(-111)-oriented monoclinic ZrO2 with a bare surface, band of the Mo-O stretch of O bonded to Mo and two Zr (one mode per cell) at the reacting site after the step MoO2Cl2 → MoO2Cl* + Cl*, 1.3 nm² cell by GGA-PBEsol (remark: not checked against measurements; the product may have lower forms) => infrared intensity I_⊥ (per cell, field perpendicular to the surface plane) 37 km/mol
SiO2(101) surface in the α-cristobalite phase with a silanol number of 4.9 OH/nm² (single silanols), etch step (*O)2SiCl2 + HCl(g) → (*O)SiCl3 + *OH (HCl breaking the Si-O back bond; once the site has reacted with 1 HCl), 1.63 nm² cell by r2SCAN+rVV10 => interatomic distance between the newly bonded Si and Cl atoms in the product 2.03 angstrom, interatomic distance between the newly bonded O and H atoms in the product 0.97 angstrom
single Ir atom adsorbed on the Au(111) surface at a biaxial tensile strain of 3% by transition-state theory on RPBE with r2SCAN+rVV10's prefactor (remark: not checked against measurements; the adatom is metastable, as it's lower once it enters or rearranges the surface; functionals disagree on its spin) => adatom hop rate per path along the easy diffusion direction at 25 °C 6.9e+09 s⁻¹, adatom hop rate per path along the easy diffusion direction at 100 °C 2.3e+10 s⁻¹, adatom hop rate per path along the easy diffusion direction at 250 °C 9.4e+10 s⁻¹
a-In–Ga–Zn–O with cation ratio In:Ga:Zn = 5:1:6, In atom (bonded to 5 O; 3.05 Å from the defect) at interstitial H (charge -1; as a hydroxyl; nearest metals Zn at 2.4 Å, In at 2.4 Å, Zn at 2.4 Å, In at 2.5 Å and Zn at 2.9 Å) by r²SCAN (remark: such values missed their lab check, which had only other elements; a learned potential made the glass; the structure isn't a minimum in HSE06; it may ionize in a larger cell; metals trap two of the electrons, and in HSE06 such forms are almost never as stable as charge +1) => quadrupole coupling constant C_Q of ¹¹⁵In 205 MHz, electric field gradient asymmetry parameter 0.67